Calculated properties

Calculations on Hf2Fe7 in C2/m with r2SCAN yield an energy of formation of -0.1 eV per atom.